reaction Cu(hfac)2* → Cu(CF3C(O)CC(CF3)O)(hfac)* + H* on Al-terminated θ-CuAl2(001) precovered with 2.7 CH3 per nm², 1.83 nm² cell, hfac: hexafluoroacetylacetonate / harmonic transition-state theory on optB88-vdW//rev-vdW-DF2 (remark: the same calculation in rev-vdW-DF2 missed its lab check on clean surfaces' barriers; the surface itself rearranges; it may split as it lands; the barrier may be too high, as the path starts above the reactants' lowest state; may be too fast, as any rise to the separated fragments isn't counted) / log10 of the forward rate constant in s⁻¹ at 200 °C -11.2 / log10 of the forward rate constant in s⁻¹ at 300 °C -6.9 / log10 of the forward rate constant in s⁻¹ at 400 °C -3.9
oxygen atom transfer between MoO2Cl2 and CO to give MoOCl2 and CO2 in the gas phase / PW6B95-D3(BJ)//ωB97X-D3(BJ) (remark: the same calculation in ωB97M-V missed its lab check on activation energies) / activation enthalpy at 298 K relative to the separated reactants on the triplet surface 245.5 kJ/mol
InGaZnO4 (amorphous, quench rate = 270 K/ps), In atom (neighbours O at 2.07, 2.10, 2.16 and 2.17 Å; H at 1.78 Å; nearest metal Zn at 3.14 Å; 1.78 Å from the defect) at an O vacancy holding one H (charge +1; as H on metal; the missing O was bonded to 2 In, 1 Ga and 1 Zn; nearest metals In at 2.0 Å, Zn at 2.2 Å, In at 2.8 Å, Ga at 3.3 Å and Ga at 3.5 Å) / r²SCAN (remark: such values missed their lab check, which had only other elements; a learned potential made the glass; includes a lasting rearrangement of the glass; the sign means little, as η is near 1) / quadrupole coupling constant C_Q of ¹¹⁵In -242 MHz / asymmetry parameter η of the electric field gradient tensor 0.99
polar orthorhombic (Pca21) ZrO2 with Mn on 3.12% of the cation sites and compensating vacancies on 1.56% of the O sites, stress-free, one quasi-random Zr31MnO63 cell, uniform polarization reversal with the polar and spacer layers swapping roles / HSE06 on r2SCAN+rVV10 geometries / theoretical electronic band gap (at the transition state) 3.93 eV
Al/Ta co-doped tetragonal HfO2 (P42/nmc) with 3.12% Al and 3.12% Ta on the cation sites, stress-free, Hf30AlTaO64 SQS supercell, one configuration / LDA (remark: not checked against measurements; the cell is held, and may deform if free) / direction-averaged optical permittivity 5.19
β-phase ZrF4(100), top Zr atom (originally bonded to 6 F) carrying 1 OCH3 (the surface has 1 F fewer), 1.54 nm^2 surface supercell / r2SCAN+rVV10 / Bader charge of the Zr atom 2.80 e / total Bader charge of the ligands -0.48 e / Zr atom outward displacement 0.01 Å / bond length from the Zr atom to its nearest bonded surface atom 2.04 Å / remaining surface coordination of the Zr atom, ligands excluded 5
gaseous SnH(NH2), name: amidohydridotin / B2GP-PLYP-D3(BJ)//ωB97X-D3(BJ) (remark: not checked against measurements) / vertical ionization potential 8.76 eV / ionization energy (adiabatic) 8.49 eV / EA_vert 0.23 eV / adiabatic electron affinity EA_ad 0.45 eV / anion vertical detachment energy 0.63 eV
hexagonal gallium(III) nitride, Ti interstitial, at the lowest point of the migration energy curve / r²SCAN (remark: not checked against measurements) / V_rel (q = +3, EF = VBM) 17.3 Å³ / charge-state +3 relaxation volume, Fermi level pinned to the conduction band edge 34.4 Å³
Na2Si2O5 (amorphous), reaction Na-O + H2O → Na-OH + H-O of one molecule with one Na-O bond, one representative site: d(Na–O) = 2.2 Å, attacked Na neighbors 6 O, leaving O neighbors 1 Si + 3 Na, ∠Na–O–X = 93°, 103°, 124° from this bond / PBE0-D3(BJ) on r2SCAN+rVV10 geometries (remark: barely checked against measurements; a learned potential made the glass; other bonds change too; probably about 0.2 eV too low, to judge by coupled cluster on molecules; the search is unsure in glasses with a metal; includes the molecule's move from another atom, where it may react more easily; the attacked bond doesn't fully break) / activation energy Ea from the lowest-energy pre-reaction state at the bond 1.16 eV
amorphous TiO2 with 4.1×10¹⁴ OH/cm², bis(ethylcyclopentadienyl)ruthenium adsorbed on a full inhibitor layer of bis(dimethylamino)dimethylsilane (bound by SiMe2(NMe2)2 + H* → SiC4H12N* + C2H7N; 2.0 per nm²), less one molecule per cell,, simulation cell cross-section 1.46 nm² / r2SCAN+rVV10 (remark: not checked against measurements; one patch of a glass that a learned potential made) / molecular ΔE_ads (negative for binding) -1.01 eV
gaseous (tert-butylimido)tris(ethylmethylamido)tantalum (Ta(NtBu)(NEtMe)3), Ta atom (bonded to 4 N), one molecule in free space / RPBE ΔSCF on r2SCAN+rVV10 geometries (remark: its lab check passed, but lacked some of these elements; less sure for a transition metal in a compound) / Ta 4f7/2 CLS relative to Ta coordinated to 5 Cl in an isolated TaCl5 molecule -4.71 eV
ditantalum boride (Ta2B) [I4/mcm], DFT-r2SCAN optimised crystal structure / HSE06 (remark: the lattice has imaginary phonons at 295 K in one or more functionals) / ρλ along the a axis at constant λ 19.4 ×10⁻¹⁶ Ω m² / ρ₀λ product along c (constant mean free path approximation) 7.21 ×10⁻¹⁶ Ω m² / ρλ product (constant mean free path, from the direction-averaged conductivity) 12.4 ×10⁻¹⁶ Ω m²
isolated He⁰–Ne⁰ atom pair, energetically lowest electronic state obtained / scalar-relativistic r2SCAN / HOMO eigenvalue at an interatomic distance of 1.2 Å -9.83 eV / HOMO eigenvalue at an interatomic distance of 1.3 Å -10.89 eV / HOMO eigenvalue at an interatomic distance of 1.4 Å -11.72 eV / HOMO eigenvalue at an interatomic distance of 1.5 Å -12.35 eV / HOMO eigenvalue at an interatomic distance of 1.6 Å -12.82 eV / HOMO eigenvalue at an interatomic distance of 1.8 Å -13.41 eV
SiH3(NEt2) adsorbed on bare cubic TaN(100), distorted, coverage 0.65 per nm², intact / r2SCAN+rVV10 (remark: the thin slab distorts; the surface is metastable, as it has a lower form; at best metastable, as a reacted form is lower in r2SCAN+rVV10) / shortest bond from adsorbate N to surface Ta 2.45 Å / shortest bond from adsorbate H to surface Ta 1.99 Å / shortest bond from adsorbate Si to surface N 1.74 Å / largest change in d(Si–H) from the free to the adsorbed molecule 0.187 Å / largest change in d(Si–N) from the free to the adsorbed molecule 0.095 Å / largest change in d(C–N) from the free to the adsorbed molecule 0.045 Å
the gas-phase addition MoO2Br2 + HCHO → Mo(HCOO)(OH)Br2 / ωB97M-V//ωB97X-D3(BJ) (remark: not checked against measurements) / reaction enthalpy ΔHr (298 K) -71.5 kJ/mol / ΔG_rxn (100 °C, 1 bar) -17.9 kJ/mol / ΔG_rxn (200 °C, 1 bar) -3.2 kJ/mol / ΔG_rxn (300 °C, 1 bar) 11.4 kJ/mol / ΔG_rxn (400 °C, 1 bar) 25.8 kJ/mol
isolated Tc⁰–Ru⁰ atom pair, state: lowest found, energy reference: free atoms / scalar-relativistic ωB97M-V (remark: not checked against measurements) / interaction energy ΔE_int at 0.3 Å 11126.1 eV / interaction energy ΔE_int at 0.35 Å 7631.4 eV / interaction energy ΔE_int at 0.4 Å 5313.3 eV / interaction energy ΔE_int at 0.45 Å 3741.1 eV / interaction energy ΔE_int at 0.5 Å 2722.3 eV / interaction energy ΔE_int at 0.6 Å 1547.8 eV
MgO with the sodium chloride structure, film orientation: (111), biaxial strain: +2%, SG: R-3m, axes: pseudocubic a ≤ b ≤ c, T: 0 K, single domain, constant strain / LDA (remark: not checked against measurements; r2SCAN+rVV10 misses the rise in permittivity seen in real (Be,Mg)O films) / through-thickness large-signal dielectric constant κ for a ±1 MV/cm field swing 10.4 / through-thickness polarization induced by a 1 MV/cm field 0.83 μC cm⁻² / out-of-plane energy storage density at 1 MV/cm 0.42 J/cm³
In-Ga-Zn oxide (amorphous, 1:4:1 metal atomic ratio), O vacancy (charge +1; the missing O was bonded to 1 In, 2 Ga and 1 Zn; nearest metals Ga at 1.7 Å, Zn at 2.0 Å, Ga at 2.3 Å, In at 2.4 Å and Ga at 3.5 Å) / r²SCAN (remark: not checked against measurements; a learned potential made the glass; this form is never the stable one in HSE06) / overall ESR hyperfine broadening from In, Ga and H nuclei (standard deviation σ) 69.5 mT / residual In, Ga and H hyperfine-induced ESR width without the dominant nucleus (SD of the full spectrum about its centre) 5.3 mT / unpaired-spin participation ratio relative to the cell size (about 170 atoms) 0.039
gas-phase reaction ZrCl(OiPr)3 → ZrCl(OiPr)2 + OiPr / a collision-limit estimate on r2SCAN-D4//PBE0-D3(BJ) (remark: not checked against measurements) / log₁₀ of the upper-bound high-pressure-limit rate coefficient in s⁻¹ at 200 °C -31.1 / log₁₀ of the upper-bound high-pressure-limit rate coefficient in s⁻¹ at 300 °C -22.1 / log₁₀ of the upper-bound high-pressure-limit rate coefficient in s⁻¹ at 400 °C -15.8
interstitial O in amorphous In-Ga-Zn-O with an In:Ga:Zn atomic ratio of 3:2:1, at a site where it rests at charge 0 as a peroxide ion, with O bonded to Ga at 1.91 Å, In at 2.16 Å, and O bonded to Zn at 1.98 Å, Ga at 2.01 Å / r²SCAN (remark: a learned potential made the glass; not checked against measurements, and a related check on crystals missed; the RPA puts such levels lower in energy; one site in one model) / E_CBM - E(0/2-) 0.76 eV
uncovered Re(0001) substrate, recoil ejection of Re from the surface, kick along the outward normal to the Re atom, which has 9 Re-Re bonds to the surface and is outermost, 0.79 nm² cell at 0 K / r2SCAN molecular dynamics (remark: this method missed its lab check on differences between elements' cohesive energies; from the kinematics of one elastic head-on hit from behind, so not a sputtering threshold) / minimum incident He ion energy to reach the recoil threshold 134 eV / minimum incident Ne ion energy to reach the recoil threshold 31.3 eV / minimum incident Ar ion energy to reach the recoil threshold 19.0 eV / minimum incident Kr ion energy to reach the recoil threshold 12.9 eV / minimum incident Xe ion energy to reach the recoil threshold 11.4 eV / min. e-beam energy for threshold recoil 593 keV
HfSiO4 (amorphous), reaction Si-O + H2 → Si-H + H-O of one molecule with one Si-O bond, at a typical Si–O–Si linkage of 133°, breaking bond 1.62 Å, target Si bonded to 4 O, leaving O to 2 Si / r2SCAN+rVV10 (remark: this method missed its lab check on reaction energies; a learned potential made the glass; other bonds change too; the search is unsure in glasses with a metal) / ΔEr with respect to the isolated gas molecule and the empty glass host (exothermic if < 0) 1.29 eV
α-Al2O3 [R-3c], Hf on Al's site next to interstitial H, charge -1, C1 but nearly C3 symmetry / HSE06 at r2SCAN's lattice / bond length r(H–Al) in the defect centre 1.689 Å
the reaction CH3CH2I* → CH2CH2I* + H* on Mo(110) precovered with 2.7 CH2CHCH2 per nm², 1.12 nm² cell / optB88-vdW//rev-vdW-DF2 (remark: the same calculation in rev-vdW-DF2 missed its lab check on clean surfaces' barriers; the barrier may be too high, as the path starts above the reactants' lowest state; any barrier to entering the layer is left out; the saddle is mainly another motion than the bond's breaking; further bonds break past the saddle) / energy of the activated complex relative to the reactant in the gas phase -0.82 eV